Computed values

Zn2Sn3O8 (C2/m) / r²SCAN+D3(BJ)-ATM (remark: doubtful: it includes the strain energy of another functional's geometry) / enthalpy of formation -1.72 eV/atom
intermetallic BaLaAg2Zn2 (No. 164) / r2SCAN / enthalpy of formation -0.30 eV/atom
Ta2Re2S7Se (No. 156) / r²SCAN-L (remark: doubtful: it includes the strain energy of another functional's geometry) / enthalpy of formation -0.75 eV/atom
Ca2NF (No. 166) / rev-vdW-DF2 (remark: doubtful: it includes the strain energy of another functional's geometry) / enthalpy of formation -2.20 eV/atom
Zr5VC6 (zirconium vanadium carbide) (No. 164) / PET-OMat-S (machine-learned potential) / enthalpy of formation -0.79 eV/atom
ZnCuP (zinc copper phosphide) (No. 189) / r2SCAN / enthalpy of formation -0.01 eV/atom
CsAu2RhCl6 (cesium gold rhodium chloride) (No. 148) / r2SCAN / enthalpy of formation -0.82 eV/atom
CaHN (No. 107) / RPA@r²SCAN / enthalpy of formation -0.78 eV/atom
CaZnSi2N4 (No. 82) / r2SCAN / enthalpy of formation -1.15 eV/atom
HgGe2Sn2Te5 (No. 44) / PET-OMAD-S (machine-learned potential) / enthalpy of formation -0.17 eV/atom
BeHgZnTe3 (beryllium mercury zinc telluride) (No. 44) / GAM / enthalpy of formation -0.02 eV/atom
intermetallic OsAu5 (No. 65) / HSE06 / enthalpy of formation 0.52 eV/atom